First-principles data

| formula | case | theory | remark | work function change upon coating [eV] |
|---|---|---|---|---|
| clean copper (100) surface | ordered monolayer of the thiol C6H6S (R-SH → RS* + ½ H2, R = phenyl), Γ = 4.51 molecules nm⁻², 2/cell | BEEF-vdW on rev-vdW-DF2 geometries | this kind of calculation missed its lab check; without the metal adatoms that real thiolates bind; such changes were mostly too negative | -1.35 |